Calculated properties

crystal & system & theory & remark & result \\
\hline
ZnO in the B4 (wurtzite) structure & single-domain (0001) epitaxial film, -3% in-plane biaxial strain & r2SCAN+rVV10 & not checked against measurements & piezoelectric tensor component e$_{33}$ 1.00 C m⁻²; piezoelectric tensor component e$_{31}$ -0.86 C m⁻²; piezoelectric tensor component e$_{15}$ -0.67 C m⁻²; piezoelectric stress constant e$_{31}$,f of a clamped thin film -1.32 C m⁻² \\
wurtzite Al$_{0.83}$Sc$_{0.17}$N containing 2.08 at.% yttrium relative to total cations & fully relaxed, single Al$_{39}$Sc$_8$YN$_{48}$ SQS, single domain & r2SCAN+rVV10 & not checked against measurements & piezoelectric tensor component e$_{33}$ 1.95 C m⁻²; piezoelectric tensor component e$_{31}$ -0.68 C m⁻²; piezoelectric tensor component e$_{15}$ -0.32 C m⁻²; piezoelectric stress constant e$_{31}$,f of a clamped thin film -1.56 C m⁻² \\
carbon-doped ZrO$_2$ in the polar Pca2_1 phase, C on 6.25% of cation sites & cell and ions relaxed to zero stress, single Zr$_{30}$C$_2$O$_{64}$ SQS cell, single-domain state, 1 along the long axis, 3 along P measured from the fluorite phase & HSE06 & not checked against measurements & piezoelectric tensor component e$_{33}$ -0.71 C m⁻²; piezoelectric tensor component e$_{31}$ -1.66 C m⁻²; piezoelectric tensor component e$_{32}$ -1.35 C m⁻²; piezoelectric tensor component e$_{15}$ -0.28 C m⁻²; piezoelectric tensor component e$_{24}$ 0.47 C m⁻² \\
polar orthorhombic (Pca21) HfO2 with Y on 12.5% of the cation sites and compensating vacancies on 3.12% of the O sites & (001) film at 0% biaxial strain, one quasi-random Hf28Y4O62 cell, single domain, axis 1 the long one and 3 along the polarization as counted from fluorite & PBEsol & not checked against measurements & piezoelectric tensor component e$_{33}$ -0.71 C m⁻²; piezoelectric tensor component e$_{31}$ -0.16 C m⁻²; piezoelectric tensor component e$_{32}$ -1.00 C m⁻²; piezoelectric tensor component e$_{15}$ 0.19 C m⁻²; piezoelectric tensor component e$_{24}$ 0.67 C m⁻² \\
wurtzite-structure GaN containing 8.33 at.% magnesium and 8.33 at.% titanium relative to total cations & fully relaxed, single Ga$_{40}$Mg$_4$Ti$_4$N$_{48}$ SQS, single domain & r2SCAN+rVV10 & not checked against measurements & piezoelectric tensor component e$_{33}$ 0.99 C m⁻²; piezoelectric tensor component e$_{31}$ -0.43 C m⁻²; piezoelectric tensor component e$_{15}$ -0.26 C m⁻²; piezoelectric stress constant e$_{31}$,f of a clamped thin film -0.74 C m⁻² \\
Lu- and Nb-codoped o-HfO$_2$ (Pca2₁), Lu at 3.12% and Nb at 3.12% of the cation sublattice & cell and ions relaxed to zero stress, single Hf$_{30}$LuNbO$_{64}$ SQS cell, single-domain state, 1 along the long axis, 3 along P measured from the fluorite phase & r2SCAN+rVV10 & not checked against measurements & piezoelectric tensor component e$_{33}$ -1.40 C m⁻²; piezoelectric tensor component e$_{31}$ -1.67 C m⁻²; piezoelectric tensor component e$_{32}$ -1.48 C m⁻²; piezoelectric tensor component e$_{15}$ -0.24 C m⁻²; piezoelectric tensor component e$_{24}$ 0.66 C m⁻² \\
wurtzite GaN containing 8.33 at.% indium relative to total cations & (0001) growth plane, -3% biaxial strain, one quasi-random Ga$_{44}$In$_4$N$_{48}$ simulation cell, free of domain walls & LDA & not checked against measurements & piezoelectric tensor component e$_{33}$ 0.55 C m⁻²; piezoelectric tensor component e$_{31}$ -0.77 C m⁻²; piezoelectric tensor component e$_{15}$ -0.49 C m⁻²; piezoelectric stress constant e$_{31}$,f of a clamped thin film -0.91 C m⁻² \\
AlN (wurtzite), Hf content 6.25% of cation sites, compensating cation vacancies 2.08% of cation sites & (0001) growth plane, -2% biaxial strain, one quasi-random Al$_{44}$Hf$_3$N$_{48}$ simulation cell, free of domain walls & r2SCAN & not checked against measurements & piezoelectric tensor component e$_{33}$ 1.23 C m⁻²; piezoelectric tensor component e$_{31}$ -0.66 C m⁻²; piezoelectric tensor component e$_{15}$ -0.46 C m⁻²; piezoelectric stress constant e$_{31}$,f of a clamped thin film -1.01 C m⁻² \\